Simulation summary

InGaZnO4 quenched into the amorphous state at 270 K ps⁻¹, O atom (bonded to 2 In, 1 Ga and 1 Zn at 1.83 to 2.23 Å), quenched, defect-free, sample ID 6; r2SCAN (remark: such values missed their lab check; a learned potential made the glass; the sign means little, as η is near 1); C_Q (e²qQ/h) of ¹⁷O: 2.99 MHz; EFG tensor asymmetry: 0.92